Computed values

## orthorhombic CdHg$_3$Se$_4$ [Pmn2$_1$, #31]
DFT-r2SCAN results
formation energy from the elements: -0.36 eV/atom

## monoclinic La$_2$PdNiCu (010) surface [P2$_1$/m, #11], 6.2 Å thick
DFT-PBEsol results
surface energy σ: 1.18 J/m²

## tetragonal Mn$_2$Fe$_3$Ni$_3$ [P4mm, #99]
HSE03 results
electronic density of states near the Fermi level (within about 0.4 eV): 0.364 states/eV per atom
spin polarization near E$_F$: -43.27 %
maximum local spin moment: 3.897 Bohr magnetons

## tetragonal TiTa$_2$Fe$_3$ [P4/mmm, #123], point defect V$_{\mathrm{Ti}}^{0}$, 24-atom simulation cell
DFT-PBEsol results
electronic density of states near the Fermi level (within about 0.4 eV): 0.784 states/eV per atom
spin polarization near E$_F$: 33.30 %
total spin moment per cell: 3.416 Bohr magnetons
maximum local spin moment: 0.924 Bohr magnetons

## hexagonal AgCu$_6$In [P-6m2, #187], point defect V$_{\mathrm{Cu}}^{0}$ (site 1 of 2), 24-atom supercell, elemental reference states
SevenNet-l3i5 (machine-learned potential) results
ΔE$_f$: 0.58 eV

## triclinic In$_5$AlAs$_6$ [P-1, #2], point defect Al$_{\mathrm{i}}^{0}$, 36-atom simulation cell
DFT-HSE06 results
electronic density of states near the Fermi level (within about 0.4 eV): 0.331 states/eV per atom

## tetragonal Sc$_2$SiO$_5$ (scandium monosilicate) [I4$_1$/amd, #141], point defect V$_{\mathrm{Si}}^{0}$, 32-atom simulation cell
BEEF-vdW results
total spin moment per cell: 4.001 Bohr magnetons
maximum local spin moment: 0.705 Bohr magnetons

## MgYAuCu, (110) slab, ~7 Å thick, outermost Au replaced by Li
DFT-HSE06 results
work function φ: 3.15 eV

## monoclinic Mo$_3$PtSe$_2$S$_2$Te$_4$ [Cm, #8]
MVS results
calculated bandgap: 0.00 eV

## cubic VIr$_3$ [Pm-3m, #221], point defect As$_{\mathrm{Ir}}$, 1 of 24 replaced
DFT-HSE06 results
electronic density of states near the Fermi level (within about 0.4 eV): 0.409 states/eV per atom

## orthorhombic RuNi$_3$InSi$_7$ [Amm2, #38], middle pair
optPBE-vdW results
remark: doubtful: it includes the strain energy of another functional's geometry
E(pair) − E(isolated defects): -0.144 eV

## CaRhN [P4/mmm], (110) surface, 10.1 Å film
DFT-r2SCAN results
surface energy σ: 0.84 J/m²

## Tl$_4$InI$_5$, (010) slab, roughly 10 angstroms thick
DFT-PBEsol results
unit cell dimension a: 4.857 Å
unit-cell edge length b: 24.28 Å
average nearest-neighbor distance: 3.364 Å
thickness d from the bottommost to the topmost atom: 6.795 Å

## AgAlS2 [P3m1], Ge substituting for Al, 11.1% Ge
DFT-HSE06 results
calculated energy separation between the highest filled and lowest empty states: 0.000 eV

## tetragonal CaMnFeSi$_2$ (100) surface [I-4m2, #119], 5.8 Å thick
DFT-PBEsol results
electronic density of states near the Fermi level (within about 0.2 eV): 0.591 states/eV per atom
spin polarization near E$_F$: -25.78 %
maximum local spin moment: 2.688 Bohr magnetons

## Y2HfPt3Si4 [P-4m2], neutral Hf interstitial, 30-atom cell
DFT-HSE06 results
electronic density of states near the Fermi level (within about 0.4 eV): 0.325 states/eV per atom

## monoclinic Be$_5$Zn$_5$S$_8$Te$_2$ [Cm, #8], point defect Zn$_{\mathrm{Be}}^{0}$ (site 3 of 5), 40-atom simulation cell
DD-r2SCANH results
calculated width of the largest electronic gap close to E$_F$: 2.352 eV
calculated energy separation between the highest filled and lowest empty states: 2.352 eV

## monoclinic Rb$_2$AgCl$_7$ (010) surface [C2/m, #12], 6.9 Å thick
DFT-HSE06 results
calculated lowest direct bandgap: 1.964 eV

## cubic Sc$_6$In$_2$N [Fm-3m, #225]
DFT-PBEsol results
remark: without LO-TO splitting
highest phonon wavenumber at q = 0 (without LO–TO splitting): 483 cm-1

## orthorhombic Ca$_4$SiGeO$_8$ [Cmmm, #65]
DFT-HSE06 results
average distance d$_{avg}$ from Ge to the 6 nearest atoms: 1.874 Å

## tetragonal MnFe$_6$Ni$_7$ [P4/mmm, #123]
DFT-r2SCAN results
electronic density of states near the Fermi level (within about 0.4 eV): 0.576 states/eV per atom
spin polarization near E$_F$: -47.19 %
maximum local spin moment: 3.425 Bohr magnetons

## tetragonal Rb$_4$OBr$_2$ (100) surface [I4/mmm, #139], 8.1 Å thick
DFT-r2SCAN results
electron affinity: 1.37 eV

## monoclinic Y$_2$Sc$_3$InN$_6$ [P2/m, #10], point defect As$_{\mathrm{N}}$ (next to 4 Sc and 2 Y), 1 of 12 replaced
DFT-r2SCAN results
substitution energy E$_{sub}$: 3.47 eV

## cubic SrTl (110) surface [Pm-3m, #221], 14.2 Å thick
DFT-HSE06 results
work function φ: 3.15 eV

## RuNi6Zn [P4/mmm]
WC results
electronic density of states near the Fermi level (within about 0.4 eV): 1.393 states/eV per atom

## rhombohedral Pt$_5$Cu$_3$ [R-3m, #166]
DFT-PBEsol results
electronic density of states near the Fermi level (within about 0.4 eV): 0.750 states/eV per atom
G$_{Hill}$: 88.56 GPa
polycrystalline Young's modulus (Hill): 237.1 GPa
elastic tensor component C$_{11}$: 399.1 GPa
elastic tensor component C$_{12}$: 175.7 GPa
elastic tensor component C$_{13}$: 167.5 GPa

## cubic CrFeSi (110) surface [F-43m, #216], 9.4 Å thick
DFT-r2SCAN results
work function φ: 4.62 eV

## tetragonal La$_2$Ni$_2$Sn [P4/mbm, #127]
DFT-r2SCAN results
formation energy from the elements: -0.53 eV/atom

## tetragonal Sc$_5$Ir$_4$Pd [P4/mmm, #123]
DFT (LDA) results
remark: doubtful
electronic density of states near the Fermi level (within about 0.2 eV): 0.283 states/eV per atom

## BaPt4Al4, (101) film, about 8 Å thick (on the ordered crystal's own axes), with Ga for the outermost Al
HISS+SOC results
electronic density of states near the Fermi level (within about 0.2 eV): 0.343 states/eV per atom

## orthorhombic GaAl$_4$N$_5$ [Immm, #71]
HISS results
calculated bandgap: 5.36 eV

## stannic sulfide [I4₁/amd], substitutional Re on the Sn site, substituted fraction x = 1/8
r2SCAN+D3(BJ) results
substitution energy E$_{sub}$: 0.67 eV